{"formula": "orthorhombic Y₃Zn₂Si₃ (yttrium zinc silicide)", "sg": "Cmcm", "xc": "DFT (r2SCAN)", "perceptual lightness L*": 74, "a* coordinate in CIELAB color space": -3, "b* coordinate in CIELAB colour space": 1, "C* value in CIELAB color space": 3}
{"formula": "trigonal K₃MnRe₂O₉ (potassium manganese rhenium oxide)", "sg": "P3̄m1", "xc": "r²SCAN+U", "perceptual lightness L*": 48, "a* coordinate in CIELAB color space": 1, "b* coordinate in CIELAB colour space": -15, "C* value in CIELAB color space": 15}
{"formula": "tetragonal Mn-Ni-Al compound Mn₃NiAl₄", "sg": "P4/mmm", "xc": "DFT (r2SCAN)", "perceptual lightness L*": 76, "a* coordinate in CIELAB color space": 1, "b* coordinate in CIELAB colour space": 4, "C* value in CIELAB color space": 4}
{"formula": "Ca3AgAl3", "sg": "C2/m", "xc": "DFT (r2SCAN)", "perceptual lightness L*": 82, "a* coordinate in CIELAB color space": 0.00, "b* coordinate in CIELAB colour space": 5, "C* value in CIELAB color space": 5}